Calculated properties

r²SCAN gives TbS2 (terbium sulfide) [P21/c] (remark: 4f levels left out) a first-order pressure coefficient of the electronic gap of -52.9 meV/GPa, a computed change in band gap per unit volumetric strain of 4.58 eV, a computed volume deformation potential of the minimum direct band gap of 3.62 eV and a K of 86.5 GPa.
r2SCAN+rVV10 predicts that C14H13AgF6N5P [P-1] has a C44 of 5.5 GPa, a C55 of 13.1 GPa, a C66 of 2.9 GPa, a C14 of 2.6 GPa, a C15 of 3.8 GPa and a C16 of 0.5 GPa.
r²SCAN predicts that Mg3Cu2 intermetallic [R-3] has a R at λ = 450 nm of 84 %, a R at λ = 550 nm of 88 %, a R at λ = 633 nm of 89 % and a R at λ = 650 nm of 89 %.
r²SCAN gives C14 Laves phase ZrFe2 a ρ × λ (worst axis) of 20.2 ×10⁻¹⁶ Ω m² and a spin polarization P of the electric current of 35 %.
r²SCAN predicts that Zr2V3Co [Amm2] has a ρ × λ (worst axis) of 32.8 ×10⁻¹⁶ Ω m² and a spin polarization P of the electric current of 28 %.
r²SCAN predicts that Y3O2N [Pnma] has an absorption cross section per unit volume of a small sphere in water from 400 to 700 nm of 77 μm²/μm³ and an absorption cross section per unit volume of a small sphere in water from 700 to 1350 nm of 1.8 μm²/μm³.
r2SCAN+rVV10 predicts that NpI3Cl [Cmcm] has a total magnetic moment per atom of 0.00 μ_B/atom.
r2SCAN+U+rVV10 shifted to the HSE06 gap predicts that MnSnCl4 (manganese tin chloride) [Pmn21] has a refractive index along the a axis at 589 nm of 2.02, a refractive index n along [010] at λ = 589 nm of 2.09 and a refractive index along the c axis at 589 nm of 2.06.